Bi$_{2}$InMg$_{2}$ (space group P2$_{1}$/m) was studied in HSE, where its calculated energy gap equals 0.0 eV.